Simulation summary

We ran DFT-PBEsol on D022 TiAl3 (+3% biaxial strain parallel to (001)) and found that its cell parameter a is 3.935 angstrom, its c lattice constant is 8.442 angstrom, its density ρ is 3.272 g cm⁻³, its mean distance to the closest neighbouring atom is 2.783 angstrom, its minimum distance from Al to its nearest neighbors is 2.783 angstrom and its distance from Al to its farthest first-shell neighbor is 2.886 angstrom. In the lab, unstrained TiAl3 (I4/mmm) shows a density of 3.36 g/cm³. In the lab, unstrained TiAl3 (D0_22, I4/mmm) shows a = 3.844, c = 8.596 Å.
When Sr2TiSnO6 in P4/mmm is calculated with DFT-PBEsol, the cell parameter a is 3.989 angstrom, the c lattice constant is 7.943 angstrom, the density ρ is 5.752 g cm⁻³, the mean distance to the closest neighbouring atom is 2.123 angstrom, the minimum distance from Sn to its nearest neighbors is 1.994 angstrom and the distance from Sn to its farthest first-shell neighbor is 2.057 angstrom.
We ran DFT-PBEsol on PNbS4 in I-4 (-2% biaxial strain parallel to (001)) and found that its cell parameter a is 5.476 angstrom, its c lattice constant is 9.657 angstrom, its density ρ is 2.891 g cm⁻³, its mean distance to the closest neighbouring atom is 2.166 angstrom, its minimum distance from P to its nearest neighbors is 2.137 angstrom and its distance from P to its farthest first-shell neighbor is 2.137 angstrom.
We ran DFT-PBE on IrIn6Ge2O8 in Fm-3m and found that its cell parameter a is 10.25 angstrom, its density ρ is 7.129 g cm⁻³ and its mean distance to the closest neighbouring atom is 2.065 angstrom.
We ran DFT-PBE on AgIn2 in R-3m and found that its cell parameter a is 3.249 angstrom, its c lattice constant is 23.40 angstrom, its density ρ is 7.857 g cm⁻³ and its mean distance to the closest neighbouring atom is 3.075 angstrom.
When In5P3As2 in Cm (+1.2% uniaxial strain along [010]) is calculated with DFT-r2SCAN, the cell parameter a is 14.02 angstrom, the unit cell dimension b is 4.285 angstrom, the c lattice constant is 10.34 angstrom, the density ρ is 5.034 g cm⁻³, the mean distance to the closest neighbouring atom is 2.576 angstrom and the minimum distance from As to its nearest neighbors is 2.634 angstrom.
We ran DFT-PBE on Pb2BiTaO6 in P4/mmm (under 6 GPa) and found that its cell parameter a is 4.199 angstrom, its c lattice constant is 8.446 angstrom, its density ρ is 10.04 g cm⁻³, its mean distance to the closest neighbouring atom is 2.221 angstrom, its minimum distance from O to its nearest neighbors is 1.935 angstrom and its distance from O to its farthest first-shell neighbor is 2.100 angstrom.
When PdNiGe2 in Pmn21 is calculated with DFT-PBEsol, the cell parameter a is 3.484 angstrom, the unit cell dimension b is 5.578 angstrom, the c lattice constant is 5.992 angstrom, the density ρ is 8.852 g cm⁻³, the mean distance to the closest neighbouring atom is 2.406 angstrom and the minimum distance from Ge to its nearest neighbors is 2.400 angstrom.